Computed values

* CoPd2Al3 (space group P4/mmm): r²SCAN nearest neighbours (Co–Al) 2.50 Å, nearest neighbours (Pd–Al) 2.61 Å